formula  theory  remark  result
SiGe(100)–ScGa interface  r2SCAN with HSE06 band edges  this method failed its lab check  Schottky barrier to the conduction band 0.25 eV; Schottky barrier to the valence band 0.79 eV
amorphous Y0.8Ca0.2O1.4 on GaN  r2SCAN with hybrid band edges  a learned potential made the glass  valence band discontinuity (barrier for holes) 0.956 eV
CuGaSe2(101)/SrBi2Ta2O9(110)  r2SCAN+rVV10 with HSE06 band edges  -  valence-band offset (CuGaSe2 minus SrBi2Ta2O9) 2.16 eV; conduction-band offset (CuGaSe2 minus SrBi2Ta2O9) -0.22 eV
Pm-3m BaSnO3(100) on P-3m1 La2O3(0001)  r2SCAN+rVV10 with HSE06 band edges  -  valence-band offset (BaSnO3 minus La2O3) -0.85 eV; conduction-band offset (BaSnO3 minus La2O3) -3.53 eV